## TaFeO₄ in F222
r2SCAN results
remark: doubtful
mean electron effective mass: 8.32 electron masses